formula & space group & theory & result \\
\hline
Hf3MnN4 & Pm-3m, No. 221 & r2SCAN meta-GGA & maximum local magnetic moment 3.96 μ_B; J_s 0.00 T; Fermi-level spin polarization magnitude 0.0 %; energy gain of the FM state over the most stable alternative spin configuration -14 meV per magnetic atom \\
ZrPdSi & Pnma & r2SCAN meta-GGA & cell volume per atom 16.4 Å³/atom \\
Mn3Si & P63/mmc, No. 194 & r2SCAN meta-GGA & total magnetic moment per atom 0.59 Bohr magnetons per atom \\
Cl3InK2 & Cmmm, No. 65 & HSE06 hybrid DFT & theoretical minimum direct energy gap 4.25 eV \\
ordered TbOBr0.25Cl0.75 & P4mm, No. 99 & DFT (PBE) & cell volume per atom 21.1 Å³/atom \\
AsGe5La2PdPt & P4mm, No. 99 & r2SCAN meta-GGA & E_f -0.76 eV/atom \\
CFe2GaY & Cmcm, No. 63 & r2SCAN meta-GGA & maximum local magnetic moment 2.09 μ_B; J_s 0.00 T; Fermi-level spin polarization magnitude 0.0 %; energy gain of the FM state over the most stable alternative spin configuration -157 meV per magnetic atom \\
wolframite-type GaTaO4 & P2/c & HSEsol & cell volume per atom 10.4 Å³/atom \\